Formula; Space group; Case; Theory; Remark; Result
LaPt3Al2; P6/mmm; interstitial B; r2SCAN meta-GGA; sensitive to the k-mesh; B binding energy (one added atom) -2.03 eV
Co₄Ni₁₅Ge; P4/mmm; Bᵢ defect; r2SCAN meta-GGA; -; "B binding energy (one added atom) -0.37 eV; effective volume of one added boron atom 8.4 Å^3; change in total cell magnetisation on addition of one boron atom -2.24 Bohr magnetons"